Simulation summary

MoHf₄Si₃ (I4/mcm) (+0.8% biaxial strain in the (110) plane) was studied in GGA-PBEsol, where its calculated energy gap equals 0.00 eV.

Within r²SCAN, SnCdSSe (Pmm2) is found to have an average DOS within approximately ±0.2 eV of the Fermi level of 0.187 states/eV per atom.

Within HSE, In₄N₂AsSb (P-4m2) (+1% uniaxial strain along [100]) is found to have an average DOS within approximately ±0.2 eV of the Fermi level of 0.154 states/eV per atom.

Within r²SCAN, KLuO₂ (R-3m) is found to have a volume of 17.8 Å³/atom.

Within GGA-PBEsol, WLuMg₂O₆ (R3) is found to have an average DOS within approximately ±0.2 eV of the Fermi level of 0.754 states/eV per atom.

Within PBEsol+DMFT, Zn₂Cr₄CP (P-3m1) is found to have a long-time d-shell moment in the paramagnet (maximum over sites) of 1.251 μB, an instantaneous d-shell moment (maximum over sites) of 2.427 μB and a mass enhancement m*/m of 1.865.

CdCu₂SiTe₄ (Ama2) (+4.5% shear strain between [100] and [010]) was studied in HSE, where its calculated lowest direct band-gap energy E_dir equals 1.220 eV, its direction-averaged hole mass mh (harmonic mean) equals 0.262 m₀, its strain energy equals 2.751 meV atom⁻¹ and its shear stress component equals 0.689 GPa.

Within r²SCAN, Mo₂VTiO₆ (R3) (-2% uniaxial strain along [0001]) (remark: doubtful) is found to have a net spin moment of 0.40 μB per atom.

Within SG4, Be₂Hg₃Te₅ (R-3m) (remark: doubtful: it includes the strain energy of another functional's geometry) is found to have an E_f of 0.01 eV/atom.

Within r2SCAN+D3(BJ), BrI (Cmcm) (-3% biaxial strain in the (001) plane) (remark: doubtful) is found to have a direction-averaged hole mass mh (harmonic mean) of 2.438 m₀.

Within r2SCAN+D3(BJ), Sn3TeSe5 (R3) is found to have a volume of 27.4 Å³/atom.

Rh₅Hf (Cmmm) (-1.5% biaxial strain in the (100) plane) was studied in r²SCAN, where its calculated energy gap equals 0.00 eV.